DFT results

1. monoclinic CuTiP₂O₈ in P2₁/m: r2SCAN+U quadrupole coupling size (Ti) 37.7 MHz, highest NQR line (Ti) 7.93 MHz
2. monoclinic SnGaPtCa in C2/m: r2SCAN quadrupole coupling size (Ga) 20.7 MHz, highest NQR line (Ga) 10.7 MHz, field gradient Vzz (Sn) 13.1 ×10²¹ V/m², field gradient's asymmetry (Sn) 0.05
3. Sc4CoPt3 in I4/mmm: r2SCAN quadrupole coupling size (Co) 6.27 MHz, highest NQR line (Co) 1.34 MHz
4. hexagonal Cu₃Sc₃GeSi₂ in P6̄2m: r2SCAN quadrupole coupling size (Cu) 5.33 MHz, highest NQR line (Cu) 2.67 MHz, field gradient Vzz (Ge) 0.88 ×10²¹ V/m², field gradient's asymmetry (Ge) 0.00, quadrupole coupling size (Ge) 4.17 MHz, highest NQR line (Ge) 0.696 MHz
5. tetragonal Cu₃MnSr₂Ge₄ in P4̄m2: r2SCAN quadrupole coupling size (Mn) 6.43 MHz, highest NQR line (Mn) 1.93 MHz
6. orthorhombic MgGdCsSe₃ in Cmcm: r2SCAN+rVV10 quadrupole coupling size (Gd) 243 MHz, highest NQR line (Gd) 126 MHz, field gradient Vzz (Mg) -1.28 ×10²¹ V/m², field gradient's asymmetry (Mg) 0.22, quadrupole coupling size (Mg) 6.17 MHz, highest NQR line (Mg) 1.83 MHz
7. triclinic C₈H₁₁ClN₄S in P1̄: r2SCAN+rVV10 quadrupole coupling size (Cl) 65.1 MHz, highest NQR line (Cl) 32.7 MHz
8. euclase (BeAlSiO₅H): r2SCAN quadrupole coupling size (Al) 4.38 MHz, highest NQR line (Al) 1.23 MHz, field gradient Vzz (H) 4.18 ×10²¹ V/m², field gradient's asymmetry (H) 0.07, quadrupole coupling size (H) 0.289 MHz, highest NQR line (H) 0.221 MHz